Simulation summary

an N vacancy with added F near the interface of Si3N4 on the polar faces of GaN (5.1 Å into the amorphous Si3N4 from interface 1, the Ga face, (0001), of GaN against Si3N4) was studied in HISS (remark: one site in one model; one charge is only metastable; the same calculation in HSE06 missed its lab check), where its ε(+2/+1) − E_VBM, GaN equals 4.32 eV.